First-principles data

| compound | symmetry | system | functional | remark | result |
|---|---|---|---|---|---|
| Ru5Nb3Ti2 | - | (100)-oriented film, approx. thickness: 13 Å, orientation: {211} (parent cubic basis), substitution: Al for outermost Ru | DFT-PBEsol | - | density of states within about 0.2 eV of the Fermi level 0.622 states/eV per atom |
| Pt2Mo3N (001) | P4132 | d_slab = 3.4 Å | HISS | doubtful: it includes the strain energy of another functional's geometry | surface energy 2.96 J/m² |
| Ga2Fe3 (10-11) | R-3m | d_slab = 12.5 Å | DFT-r2SCAN | - | work function 4.42 eV |
| Sn3Pd3Mg2 | P63/mcm | - | SevenNet-0 (machine-learned potential) | - | lowest optical phonon at the zone centre (negative if imaginary) 34.60 cm⁻¹ |
| V2Ga2O7 (110) | C2/m | d_slab = 4.9 Å | DFT-r2SCAN | - | largest spin moment on one atom 0.826 μB |
| GaAu5CaGe | Imm2 | - | DFT (LDA) | doubtful: it includes the strain energy of another functional's geometry | formation energy -0.32 eV per atom |
| UAs2 (100) | P4/nmm | d_slab = 9.8 Å | DFT-PBEsol | - | net magnetic moment 0.50 μB per atom |
| FeMo4Ta5 | P4/mmm | neutral vacancy on the iron sublattice, 40-atom supercell, elemental reference states | r2SCAN+rVV10 | - | formation energy 2.48 eV |
| TiZnGa | P-6m2 | (11-20) surface, 8.4 Å film | DFT-PBEsol | - | surface energy 1.63 J/m² |
| Ni2Ti4P3 (010) | Amm2 | d_slab = 5.4 Å | DFT-r2SCAN | - | surface energy 2.33 J/m² |
| AlZr4C2Sb (11-20) | P-6m2 | d_slab = 8.3 Å | DFT-PBEsol | - | calculated band gap 0.00 eV |
| MgLiCl2Br (010) | P21/m | d_slab = 9.4 Å | DFT-PBEsol | - | electron affinity 2.36 eV |
| AuTi6As2 | P-62m | - | DFT-r2SCAN | - | volume 16.6 Å³ per atom |
| BiCuBaSe3 | P21/m | - | DFT-r2SCAN | - | mean electron effective mass 0.31 electron masses |
| Bi2S2Se | Immm | arsenic replacing selenium, 11.1% As doping | DFT-PBEsol | - | net spin moment of the cell 0.997 μB; largest spin moment on one atom 0.365 μB |
| Cs2Rh2SeS3 | Cm | - | MACE-MPA-0 (machine-learned potential) | - | transverse speed of sound in a polycrystal 2.290 km/s; elastic Debye temperature 264.3 K |